First-principles data

Within r2SCAN+rVV10//rev-vdW-DF2, the CHCCHCH2CHC* fragmentation step giving CCHCH2CHC* + CH* on an Pt(111) slab (remark: the same calculation in rev-vdW-DF2 missed its lab check; the saddle has no imaginary mode on a rigid slab) is found to have an intrinsic activation energy of the surface step, from the adsorbed reactant of 0.84 eV.

Within PBEsol on HSE06 geometries, oxygen-site sulfur complexed with hafnium-site tungsten in baddeleyite-type HfO2 (charge 0, spin 1, on the O site with 3 Hf at a mean 2.08 Å, about C1 symmetry, nucleus: Hf with 6 O at 2.03 to 2.34 Å and 1 S at 2.39 Å, 4.4 Å from the atom with the most spin) (remark: hardly checked against measurements for such a metal; the isotropic part lacks core polarization) is found to have an isotropic component of the ¹⁷⁷Hf hyperfine tensor of 12.1 MHz and a ¹⁷⁷Hf anisotropic hyperfine parameter b (A∥ = a + 2b) of 0.93 MHz.

Within HSE06 ΔSCF on r2SCAN+rVV10 geometries, a surface Ga atom (bonded to 3 O, and to Cl of the adsorbate; 0.1 Å above the adsorbate-free surface's top heavy atom; Ga-O 1.81 to 1.91 Å, Ga-adsorbate Cl 2.22 Å) beside reacted ZrCl4 (split into Cl3Zr (on Ga and O) and Cl (on Ga)) on bare β-Ga2O3(010) (coverage 0.73 per nm²) (remark: its lab check passed, but had no case like this; the surface is metastable, as it has a lower form; its calibration, in a metal, may not carry over; other products may be lower) is found to have a Ga 2p3/2 binding energy (referenced to the vacuum level of the adsorbate-free surface, calibrated to one measured line) of 1123.89 eV.

Within LDA, orthorhombic (oIII, Pca2_1) ZrO2 with 3.12% of its oxygen sites left vacant without charge compensation ((111) film at +2% biaxial strain, Zr32O62 cell, uniform polarization reversal through the tetragonal structure) (remark: the same calculation in r2SCAN+rVV10 missed its lab check; real films switch at far lower fields) is found to have an intrinsic switching field from the maximum slope of the energy path, forward of 9.5 MV/cm and a backward intrinsic coercive field (maximum-slope estimate from the switching path) of 9.0 MV/cm.